Computed values

GGA-PBEsol run on diffusion of the pair of substitutional Sn and a vacancy on Si sites along the (211) twin boundary in C11b MoSi2 (remark: not checked against measurements; may be too low, as the bulk's cell is small) finished: E_segr vs the same defect in bulk MoSi2 (<0 = bound) = -2.26 eV
r²SCAN run on Si(110), with one H on each top Si atom, then modified (H replaced by F: 4.8 per nm²), recoil ejection of F from the surface, kick along the outward normal to the F atom, which has 1 F-Si bond to the surface and lies 0.01 Å below the highest atom, 1.25 nm² cell at 0 K (remark: this method missed its lab check on differences between elements' cohesive energies) finished: energy to remove a neutral F atom to infinity without relaxation = 5.77 eV
r2SCAN+rVV10 run on Q³ α-cristobalite SiO2(101) surface (4.9 SiOH nm⁻²), band of the C-H stretch of CH bonded to two C and O (3 modes per cell) at the reacting site after the step O-H* + Hf(OiPr)4 → O-Hf(OiPr)3* + iPrOH, cell area 1.6 nm² (remark: such values missed their lab check in r2SCAN+rVV10; the product may have lower forms) finished: intensity-weighted mean harmonic frequency = 2973 1/cm, anharmonic wavenumber ν̃_anh (Morse approximation) = 2837 1/cm, harmonic vibrational frequency upon H-to-D isotopic substitution = 2188 1/cm
HSE run on 2H-aluminum nitride, Hf–Zr complex (HfAl–ZrAl), charge +1, spin 1/2, about C1 symmetry, nucleus: Al with 4 N at 1.87 to 1.91 Å, 3.09 Å from the atom with the most spin (remark: the isotropic part lacks core polarization) finished: ²⁷Al isotropic hyperfine coupling constant = -6.34 MHz, ²⁷Al anisotropic hyperfine constant b (A∥ = a + 2b) = 3.34 MHz
r2SCAN+rVV10 run on amorphous Na2Si2O5, reaction Na-O + HF → Na-F + H-O of one molecule with one Na-O bond, at one 2.2 Å bond picked for a low transition state and for a low product, with the attacked Na bonded to 3 O, and the leaving O to 1 Si and 2 Na at angles of 87° and 145° to the bond (remark: this method missed its lab check on reaction energies; a learned potential made the glass; other bonds change too; the search is unsure in glasses with a metal; the molecule falls apart with no barrier) finished: ΔE_r with respect to the isolated gas molecule and the empty glass host (exothermic if < 0) = -2.04 eV
r2SCAN+rVV10 + harmonic transition-state theory on rescaled rev-vdW-DF2 geometries and vibrations run on near-surface P out-diffusion in Pt(111), initial state: most stable subsurface site down to 2.15 Å, final state: most stable surface site, 2.1 P atoms nm⁻² (remark: not checked against measurements; the highest saddle may be that of a move along the surface) finished: log10 of the rate coefficient in 1/s at 200 °C = 8.1, log10 of the rate coefficient in 1/s at 300 °C = 9.0, log10 of the rate coefficient in 1/s at 400 °C = 9.6
r2SCAN+rVV10 run on hydroxylated α-Al2O3(0001) with a bridging OH density of 15.3 nm⁻², band of the O-H stretch of weakly hydrogen-bonded OH bonded to two Al (3 modes per cell) at the reacting site after the step O-H* + HfI4 → O-HfI3* + HI, cell area 1.4 nm² (remark: such values missed their lab check in r2SCAN+rVV10; the product may have lower forms; rough for a hydrogen-bonded group) finished: anharmonic wavenumber ν̃_anh (Morse approximation) = 3544 1/cm
rev-vdW-DF2 run on clean (111) surface of iridium, band of the symmetric Ir-Si stretch of SiH bonded to three Ir (one mode per cell) at the reacting site after the step SiH3* → SiH2* + H* (earlier: SiH4 dissociates at its bond to H), cell area 1.0 nm² (remark: such values missed their lab check in r2SCAN+rVV10; one H had left the Si atom beforehand, which the equation doesn't show; the product may have lower forms) finished: wave number (harmonic) = 444 1/cm
r2SCAN ΔSCF run on amorphous In-Ga oxide (In:Ga = 1:1), In atom (neighbours O at 2.09, 2.10, 2.13, 2.14, 2.26 and 2.28 Å; nearest metal Ga at 2.99 Å), defect-free, quenched sample 5 (remark: not checked against measurements; a learned potential made the glass) finished: In 3d binding energy relative to the average for indium in the defect-free film = -0.74 eV
r²SCAN run on a-InGaZnO (In:Ga:Zn = 5:1:6), Ga atom (bonded to 4 O; 3.09 Å from the defect) at interstitial H (charge -1; as a hydroxyl; nearest metals In at 2.6 Å, In at 2.6 Å, In at 2.6 Å, Ga at 2.7 Å and Zn at 2.9 Å) (remark: not checked against measurements; a learned potential made the glass; it may ionize in a larger cell; metals trap two of the electrons, and in HSE06 such forms are almost never as stable as charge +1; includes a lasting rearrangement of the glass; without the cell's charged background, about 0.2 eV higher per unit of positive charge; with the core hole its sign may differ) finished: initial-state chemical shift of the Ga 1s binding energy from its mean in the defect-free film = 0.44 eV, initial-state chemical shift of the Ga 1s XPS binding energy from the same atom's defect-free value = 0.40 eV
HSE06 on r2SCAN geometries run on amorphous In-Ga-Zn oxide (In:Ga:Zn = 1:2:1), O atom (bonded to 1 In and 2 Ga at 1.86 to 2.08 Å), defect-free, quenched sample 6 (remark: such values missed their lab check; a learned potential made the glass) finished: C_Q(¹⁷O) = 4.98 MHz
r2SCAN+rVV10 run on Sn-substituted Pca2₁ ZrO2, 6.25% of cation sites, film orientation (111), +2% biaxial strain, single quasi-random Zr30Sn2O64 supercell, lowest unconstrained path located for switching 32 formula units (remark: the saddle is unconfirmed) finished: transition-state volume per cation = 34.50 Å³, calculated electronic band gap (at the transition state) = 4.54 eV
r²SCAN run on Zn diffusion along the coincidence interface of Cu(111) with Ta-terminated WC-type TaN(0001), matched at 4:3 surface cells, rotated by 30°, TaN strained by -0.6% and -0.6% (remark: this method missed its lab check; an idealized interface; may depend on the cell's width) finished: diffusion activation energy along [-101], including any defect formation = 1.16 eV, diffusion activation energy along [1-21], including any defect formation = 1.16 eV, activation energy difference relative to bulk diffusion, along the easiest direction = -0.74 eV, activation enthalpy of s·δ·D_gb relative to volume diffusion, lowest-energy direction = -0.80 eV
r2SCAN+rVV10//rev-vdW-DF2 run on Si2H6 adsorbed on Ru(10-15) precovered with 8.9 O per nm², 1.35 nm² cell (remark: the same calculation in rev-vdW-DF2 missed its lab check on clean surfaces; it may split as it lands; the search may have missed a lower arrangement of the layer) finished: E_ads (negative if bound) = -1.40 eV
binary-encounter-Bethe (BEB) theory on G0W0 levels//ωB97X-D3(BJ) run on gaseous ZrH3, name: zirconium trihydride (remark: not checked against measurements) finished: total ionization cross section at an incident electron energy of 50 eV = 7.29 Å², total ionization cross section at an incident electron energy of 70 eV = 7.23 Å², total ionization cross section at an incident electron energy of 100 eV = 6.70 Å², total ionization cross section at an incident electron energy of 200 eV = 5.01 Å², total ionization cross section at an incident electron energy of 500 eV = 2.82 Å², total ionization cross section at an incident electron energy of 1000 eV = 1.69 Å²
r2SCAN+rVV10 run on clean (111) surface of copper, Al atom (in AlCl2; bonded to 2 Cl, and to 3 Cu of the surface) of the adsorbed product of the step AlCl3 → AlCl2* + Cl*, adsorbed at a surface density of 1.14 × 10¹⁴ per cm² (remark: the product may have lower forms) finished: smallest bond length d(Al–Cl) = 2.10 Å, Al-Cl bond length (max) = 2.18 Å, minimum Al–Cu bond distance to the substrate = 2.42 Å, length of the longest bond from aluminum to surface copper = 2.86 Å, vertical distance above the highest heavy atom of the adsorbate-free surface = 2.0 Å